{"compound": "As2 Cu4 P6 Si1", "space_group": "C2/c, monoclinic", "method": "DFT-HSE06", "calculated least direct gap [eV]": 1.99, "density [g/cm³]": 4.59, "energy above competing phases [meV/atom]": 15}
{"compound": "Ag3 Ba2 Sb3 Sr1", "space_group": "P6322, hexagonal", "method": "DFT-HSE06", "calculated least direct gap [eV]": 1.02}
{"compound": "LiYSn", "space_group": "F-43m", "method": "DFT-HSE06", "calculated least direct gap [eV]": 1.17}
{"compound": "Cr7 Cs2 O16", "space_group": "P-42m, tetragonal", "method": "DFT-HSE06", "calculated least direct gap [eV]": 1.80}
{"compound": "β-PbF2", "measured": "band gap = 5.0 eV (CaF2 type, approximate), density = 7.79 g/cm³ (fluorite, single crystal, 300 K, X-ray density)", "method": "r2SCANh", "calculated least direct gap [eV]": 5.82, "density [g/cm³]": 7.88, "energy above competing phases [meV/atom]": -197}
{"compound": "Cu2 S3 Te1", "space_group": "Cc, monoclinic", "method": "DFT-PBE", "calculated least direct gap [eV]": 0.92}
{"compound": "Ba1 Fe4 O7", "space_group": "P-31c, trigonal", "method": "r2SCAN+U", "calculated least direct gap [eV]": 2.42}
{"compound": "Cu3 I6 Sb1", "space_group": "P31m, trigonal", "method": "DFT-HSE06", "calculated least direct gap [eV]": 2.23}
{"compound": "B2 F7 Rb1", "space_group": "C2, monoclinic", "method": "r2SCAN0", "calculated least direct gap [eV]": 11.75, "density [g/cm³]": 2.52, "energy above competing phases [meV/atom]": 10}
{"compound": "F6 La1 Lu1", "space_group": "Pmc21, orthorhombic", "method": "DFT-r2SCAN", "calculated least direct gap [eV]": 6.83}
{"compound": "Cr1 Mg1 O2", "space_group": "I4/mcm, tetragonal", "method": "r2SCAN+U", "calculated least direct gap [eV]": 2.39}
{"compound": "Li1 Nb1 O3", "space_group": "R-3, rhombohedral", "measured": "Li1 Nb1 O3 (R3c): smallest direct gap = 4.0 eV (single crystal, 298 K, direct transition), density = 4.63 g/cm³ (single crystal)", "method": "DFT-HSE06", "calculated least direct gap [eV]": 5.69, "density [g/cm³]": 4.12, "energy above competing phases [meV/atom]": 72}